Q: What does PBEsol on HSE06 geometries give for C on O's site next to C on Si's site in α-quartz SiO2 (space group P3221) (charge +1, spin 1/2, about C1 symmetry, nucleus: Si with 3 O at 1.60 to 1.62 Å and 1 C at 1.93 Å, 1.93 Å from the atom with the most spin) (remark: the isotropic part lacks core polarization)?
A: The ²⁹Si a_iso is 33.5 MHz and the ²⁹Si anisotropic hyperfine parameter b (with A∥ = a + 2b) is 1.20 MHz.

Task: estimate the LAK on r2SCAN geometries result for an In atom (neighbours O at 2.04, 2.08, 2.14, 2.15 and 2.31 Å; nearest metal Ga at 2.97 Å; 2.53 Å from the defect) at an O vacancy holding two H (charge +1; as two H on metals; the missing O was bonded to 2 In, 1 Ga and 1 Zn; nearest metals Ga at 2.1 Å, In at 2.2 Å, Zn at 2.3 Å, In at 2.5 Å and Zn at 3.2 Å) in amorphous InGaZnO4 (remark: a learned potential made the glass; the structure isn't a minimum in HSE06; this form is never the stable one in HSE06).
Answer: atomic s spin population ρs in the PAW sphere -0.002 electrons, np↑ − np↓ within the atomic PAW sphere -0.002 electrons and d-orbital spin population in the atom's PAW sphere 0.000 electrons

Q: What does r2SCAN+rVV10 give for a free-standing (010) film of 6 cation layers cut from polar orthorhombic (Pca21) HfO2 (polar axis c, with 1 × (O added as a peroxide) on each face per 26 Å² cell) (remark: not checked against measurements)?
A: The mean Bader charge of the cations in cation layer 1, counted inward from the surface and averaged over the two faces is 2.62 e, the mean Bader charge of the cations in cation layer 2, counted inward from the surface and averaged over the two faces is 2.65 e and the mean Bader charge of the cations in cation layer 3, counted inward from the surface and averaged over the two faces is 2.66 e.

Task: estimate the r²SCAN result for cobalt at the Σ7 twist grain boundary on the (0001) plane of hcp ruthenium (substituting for Ru, 0.75 solute atoms per nm²).
Answer: minimum Co-Ru distance 2.43 Å and normal expansion relative to the clean grain boundary -0.01 Å